Calculated properties

RPBE//r2SCAN+rVV10 gives the reaction GeH4(g) → GeH3* + H* (dissociative adsorption; GeH3 goes to the N atom and H to the Al atom) at two bonded surface atoms (bare Al and bare N) on clean AlN(11-20) (1.07 nm² cell) (remark: not checked against measurements) a ΔE_ads of the pre-reaction complex (negative when bound) of 0.03 eV, a reaction energy ΔEr with respect to the isolated reactants of -0.33 eV and a reaction energy from infinitely separated reactants to the product, best site found of -0.89 eV.

HSE06-D3(BJ)//r2SCAN+rVV10 with a ωB97M-V cluster correction predicts that the etch step (*N)2(*NH)SiF + Cl(g) → (*N)2SiClF + *NH• (Cl• breaking the Si-N back bond (to *NH), from the Si side) on β-Si₃N₄(0001) with F and NH coverages of 6.0 and 6.0 nm⁻², respectively (1.50 nm² cell) (remark: not checked against measurements; the gas has taken charge in one state, which semilocal DFT tends to put too low; without the halogen atom's spin-orbit coupling) has a ΔE_ads before reaction (negative if bound) of 0.01 eV.

ωB97M-V//r2SCAN+rVV10 gives the ligand transfer F* + Si(CH3)4 → CH3* + SiF(CH3)3, which hands CH3 to a top Pb atom (originally bonded to 7 F) on β-PbF2(111) (1.35 nm² cell) (remark: not checked against measurements) a ΔE_ads before reaction (negative if bound) of -0.43 eV and a reaction energy with the surface in its lowest-energy configuration found, separated reactants to separated products of 0.65 eV.

HSE06-D3(BJ)//r2SCAN+rVV10 with a ωB97M-V cluster correction predicts that the etch step (*Ge)(*GeH)2Ge• + Br2(g) → (*Ge)(*GeH)2GeBr + Br(g) (the dangling bond taking Br from Br2) on slab of Ge(110) whose top-layer atoms are each capped with one H (1.36 nm² cell) (remark: not checked against measurements; without the halogen atom's spin-orbit coupling) has a ΔE_ads prior to reaction (< 0 when bound) of -0.19 eV and an overall reaction energy (isolated reactants to isolated products) of -1.30 eV.

r2SCAN+rVV10 predicts that the ligand transfer F* + HCl → Cl* + HF, which hands Cl to a top Sc atom (originally bonded to 6 F) on ScF3(100) at its sixfold site (1.62 nm² cell) (remark: not checked against measurements) has a ΔE_ads before reaction (negative if bound) of -0.40 eV, an overall reaction energy, separated reactants to separated products of 0.17 eV, a reaction energy from the separated reactants to the adsorbed products, before desorption of -1.12 eV, an energy change on desorption of the gaseous product of 1.28 eV and a reaction energy with the surface in its lowest-energy configuration found, separated reactants to separated products of 0.04 eV.

HSE06-D3(BJ)//r2SCAN+rVV10 with a CCSD(T) cluster correction gives the etch step (*Si)(*SiH)2Si• + CHF3(g) → (*Si)(*SiH)2SiF + CHF2(g) (the dangling bond taking F from CHF3) on Si(110), with one H on each top Si atom (1.25 nm² cell) (remark: not checked against measurements) a ΔE_ads prior to reaction (< 0 when bound) of -0.15 eV, an overall reaction energy (isolated reactants to isolated products) of -0.30 eV, a reaction energy from separated reactants to adsorbed products of -0.41 eV and an E_des of the gaseous product of 0.12 eV.

RPBE//r2SCAN+rVV10 gives the reaction O-Y(MeCp)2* + H2O → O-Y(MeCp)(OH)* + MeCpH (co-reactant's ligand exchange; following O-H* + Y(MeCp)3 → O-Y(MeCp)2* + MeCpH; the grafted Y is bonded to one O and one OH of the surface) on hydroxylated bixbyite Y₂O₃(111) (3.1 bridging OH nm⁻²) (1.94 nm² cell) (remark: not checked against measurements) an adsorption energy of the reactant before it reacts (negative values mean binding) of -0.49 eV, a reaction energy ΔE, separated reactants → separated products of -0.50 eV, a reaction energy at the most stable site found, from separated reactants to separated products of -1.02 eV, a reaction energy from separated reactants to adsorbed products, before desorption of 0.02 eV and a ΔE_des of the gaseous product of -0.53 eV.

rev-vdW-DF2//r2SCAN+rVV10 gives the etch step CF4(g) → CF3 (on 1 Au) + F (on 3 Au) (CF4 breaking its C-F bond) on bare Au(111) (1.16 nm² cell) (remark: not checked against measurements) a ΔE_ads before reaction (negative if bound) of -0.13 eV and a reaction energy referenced to the separated reactants of 1.32 eV.

HSE06-D3(BJ)//r2SCAN+rVV10 gives the ligand transfer F* + AlCl2(CH3) → Cl* + AlFCl(CH3), which hands Cl to a top Al atom (originally bonded to 2 O and 2 F) on fluorinated α-Al₂O₃(0001) with 10.2 F/nm² (1.37 nm² cell) (remark: not checked against measurements; the starting site has a lower form) a ΔE_ads before reaction (negative if bound) of -1.69 eV, an overall reaction energy, separated reactants to separated products of -0.09 eV, a reaction energy from the separated reactants to the adsorbed products, before desorption of -1.40 eV and an energy change on desorption of the gaseous product of 1.32 eV.

rev-vdW-DF2//r2SCAN+rVV10 predicts that the reaction S-H* + SiH3(NiPr2) → S-SiH3* + HNiPr2 (first ligand exchange) on zinc-blende ZnS(110), with one H2S for each top Zn, a third of them split into SH and H (1.22 nm² cell) (remark: not checked against measurements; the reference surface relaxed to a lower form) has an adsorption energy of the reactant before it reacts (negative values mean binding) of -0.43 eV, a reaction energy ΔE, separated reactants → separated products of 0.55 eV, a reaction energy at the most stable site found, from separated reactants to separated products of -0.39 eV, a reaction energy from separated reactants to adsorbed products, before desorption of -0.57 eV and a ΔE_des of the gaseous product of 1.12 eV.

rev-vdW-DF2//r2SCAN+rVV10 predicts that the reaction OH* + phenol → OPh* + H2O (surface group's replacement) on hydroxylated β-Ga2O3(010), with 5.8 terminal OH and 5.8 bridging OH per nm² (1.37 nm² cell) (remark: not checked against measurements) has an adsorption energy of the reactant before it reacts (negative values mean binding) of -0.90 eV, a reaction energy ΔE, separated reactants → separated products of -0.15 eV, a reaction energy at the most stable site found, from separated reactants to separated products of -0.31 eV, a reaction energy from separated reactants to adsorbed products, before desorption of -0.49 eV and a ΔE_des of the gaseous product of 0.33 eV.

rev-vdW-DF2//r2SCAN+rVV10 gives the reaction O-GeMe3* + H → O-GeMe2* + CH4 (ligand's removal by a hydrogen atom; following O-H* + GeMe4 → O-GeMe3* + CH4; the grafted Ge is bonded to one O of the surface) on α-cristobalite SiO₂(101) with a single-silanol density of 4.9 nm⁻² (1.63 nm² cell) (remark: not checked against measurements) a ΔE_ads of the pre-reaction complex (negative when bound) of -0.03 eV, an overall reaction energy ΔE (isolated reactants → isolated products) of -1.28 eV, a reaction energy from isolated reactants to adsorbed products (before desorption) of -1.43 eV and an energy required to desorb the gaseous product of 0.15 eV.

r2SCAN+rVV10 gives the reaction H2O(g) → OH* + H* (dissociative adsorption; OH goes to the In atom and H to the As atom) at a threefold atom at the trench's edge and the dimer atom that it bears (bare In and bare As) on clean InAs(001) beta2(2x4) (2.96 nm² cell) (remark: not checked against measurements) an adsorption energy of the reactant before it reacts (negative values mean binding) of -0.83 eV and an energy of reaction, from isolated reactants to product of -0.20 eV.

r2SCAN+rVV10 predicts that the ligand transfer O* + Htfac → O-H* + tfac* (tfac = trifluoroacetylacetonate), which hands tfac to a top Sn atom (originally bonded to 5 O) on clean SnO₂(110) (rutile) (1.29 nm² cell) (remark: not checked against measurements; sensitive to the slab's thickness) has a ΔE_ads before reaction (negative if bound) of -1.95 eV and a reaction energy referenced to the separated reactants of -3.18 eV.

ωB97M-V//r2SCAN+rVV10 with a CCSD(T) cluster correction predicts that the reaction H(g) + SiH3* → SiH2* + H2(g) (abstraction by a radical) at a surface C atom on otherwise H-terminated diamond(001)-(2×1) surface (a neighbouring C bears H, 1.01 nm² cell) (remark: not checked against measurements) has an adsorption energy of the reactant before it reacts (negative values mean binding) of 0.02 eV, a reaction energy ΔE, separated reactants → separated products of -0.58 eV, a reaction energy from separated reactants to adsorbed products, before desorption of -0.64 eV and a ΔE_des of the gaseous product of 0.06 eV.

RPBE//r2SCAN+rVV10 predicts that the reaction Ge2H6(g) + H* → GeH3* + GeH4(g) (exchange with a surface group; the molecule's Ge atom gives one of its own H atoms to the leaving group, and takes the surface's) at a surface Sn atom next to Ge on H-covered Ge(001)-2×1 (2.56 nm² cell) (remark: not checked against measurements) has an adsorption energy of the reactant before it reacts (negative values mean binding) of 0.34 eV and a reaction energy at the most stable site found, from separated reactants to separated products of -0.27 eV.